## α-cristobalite SiO2(101) with 4.9 Cl per nm², inhibitor layer of aniline (bound by aniline + Cl* → C6H6N* + HCl), 1.63 nm² cell
optB88-vdW//r²SCAN+rVV10 results
remark: r2SCAN+rVV10 missed its lab check on layers' densities and losses; this layer may not form
coverage at saturation, defined by site exhaustion or by further molecules gaining over 0.5 eV less than the first: 4.9 molecules per nm²

## bare cobalt(0001), inhibitor layer of ethanol (bound by EtOH → C2H5O* + ½ H2), 1.47 nm² surface unit cell
RPBE//r²SCAN+rVV10 results
remark: r2SCAN+rVV10 missed its lab check on layers' densities and losses
coverage at saturation, defined by site exhaustion or by further molecules gaining over 0.5 eV less than the first: 4.1 molecules per nm²

## bare TiN(100) surface, inhibitor layer of thiophene (bound by thiophene → C4H3S* + ½ H2), 1.78 nm² surface unit cell
rev-vdW-DF2//r²SCAN+rVV10 results
remark: r2SCAN+rVV10 missed its lab check on layers' densities and losses; its electronic state is in doubt; this layer may not form
coverage at saturation, defined by site exhaustion or by further molecules gaining over 0.5 eV less than the first: 3.9 molecules per nm²

## amorphous Ta2O5 with 4.7 OH per nm², inhibitor layer of acetylacetone (enol) (bound by Hacac + OH* → C5H7O2* + H2O), 1.27 nm² cell
HSE06-D3(BJ)//r²SCAN+rVV10 results
remark: r2SCAN+rVV10 missed its lab check on layers' densities and losses; one patch of a glass that a learned potential made; the slab has a lower form
coverage at saturation, defined by site exhaustion or by further molecules gaining over 1.0 eV less than the first: 3.1 molecules per nm²

## native oxide of tungsten, modeled as amorphous WO$_3$ with 4.1 OH per nm², inhibitor layer of 3-hexyne (bound by hexyne + H* → C6H11*), 1.46 nm² surface unit cell
optB88-vdW//r²SCAN+rVV10 results
remark: r2SCAN+rVV10 missed its lab check on layers' densities and losses; one patch of a glass that a learned potential made
coverage at saturation, defined by site exhaustion or by further molecules gaining over 0.5 eV less than the first: 2.7 molecules per nm²

## bare tungsten(110), inhibitor layer of acetone (bound by acetone → C3H5O* + ½ H2), 1.48 nm² surface unit cell
optB88-vdW//r²SCAN+rVV10 results
remark: r2SCAN+rVV10 missed its lab check on layers' densities and losses
coverage at saturation, defined by site exhaustion or by further molecules gaining over 1.9 eV less than the first: 4.7 molecules per nm²

## bare molybdenum(110), inhibitor layer of CF3C2H4SH (bound by CF3C2H4SH → C3H4SF3* + ½ H2), 1.54 nm² surface unit cell
optB88-vdW//r²SCAN+rVV10 results
remark: r2SCAN+rVV10 missed its lab check on layers' densities and losses; its electronic state is in doubt
coverage at saturation, defined by site exhaustion or by further molecules gaining over 1.8 eV less than the first: 5.9 molecules per nm²

## a-Al$_2$O$_3$ with an OH site density of 7.2 sites/nm², inhibitor layer of HCOOH (bound by HCOOH + OH* → CHO2* + H2O), 1.11 nm² surface unit cell
rev-vdW-DF2//r²SCAN+rVV10 results
remark: r2SCAN+rVV10 missed its lab check on layers' densities and losses; one patch of a glass that a learned potential made; sensitive to the site; the slab has a lower form
coverage at saturation, defined by site exhaustion or by further molecules gaining over 0.8 eV less than the first: 4.5 molecules per nm²

## amorphous TiO2 with 4.1 OH per nm², inhibitor layer of acetylacetone (enol) (bound by Hacac + OH* → C5H7O2* + H2O), 1.46 nm² cell
rev-vdW-DF2//r²SCAN+rVV10 results
remark: r2SCAN+rVV10 missed its lab check on layers' densities and losses; one patch of a glass that a learned potential made; sensitive to the site
coverage at saturation, defined by site exhaustion or by further molecules gaining over 1.0 eV less than the first: 2.0 molecules per nm²

## bare Ru(0001), inhibitor layer of chlorotrimethylsilane (bound by SiMe3Cl → SiC3H8Cl* + ½ H2), 1.57 nm² cell
optB88-vdW//r²SCAN+rVV10 results
remark: r2SCAN+rVV10 missed its lab check on layers' densities and losses; a denser layer of further products may form; a molecule has in effect broken; another form might fill its gaps
coverage at saturation, defined by site exhaustion or by further molecules gaining over 0.7 eV less than the first: 1.9 molecules per nm²

## bare Cu(111), inhibitor layer of hexanethiol (bound by HexSH → C6H13S* + ½ H2), 1.48 nm² cell
RPBE//r²SCAN+rVV10 results
remark: r2SCAN+rVV10 missed its lab check on layers' densities and losses
coverage at saturation, defined by site exhaustion or by further molecules gaining over 1.3 eV less than the first: 6.1 molecules per nm²

## non-crystalline Si$_3$N$_4$ with 4.3 surface NH$_2$ and 4.3 surface NH per square nanometer, inhibitor layer of octylphosphonic acid (bound by OctPO3H2 + NH2* → PC8H18O3* + NH3), 1.16 nm² surface unit cell
optB88-vdW//r²SCAN+rVV10 results
remark: r2SCAN+rVV10 missed its lab check on layers' densities and losses; one patch of a glass that a learned potential made; the slab has a lower form
coverage at saturation, defined by site exhaustion or by further molecules gaining over 1.0 eV less than the first: 4.3 molecules per nm²

## a-HfO$_2$ with an OH site density of 6.7 sites/nm², inhibitor layer of 2,2,6,6-tetramethyl-3,5-heptanedione (enol) (bound by Hthd + OH* → C11H19O2* + H2O), 1.19 nm² surface unit cell
optB88-vdW//r²SCAN+rVV10 results
remark: r2SCAN+rVV10 missed its lab check on layers' densities and losses; one patch of a glass that a learned potential made
coverage at saturation, defined by site exhaustion or by further molecules gaining over 1.1 eV less than the first: 1.7 molecules per nm²

## Cu2O(100) with 5.6 bridging OH per nm² (a model of copper's native oxide), inhibitor layer of 3-hexyne (bound by hexyne + H* → C6H11*), 1.43 nm² cell
optB88-vdW//r²SCAN+rVV10 results
remark: r2SCAN+rVV10 missed its lab check on layers' densities and losses; this layer may not form
coverage at saturation, defined by site exhaustion or by further molecules gaining over 0.5 eV less than the first: 2.8 molecules per nm²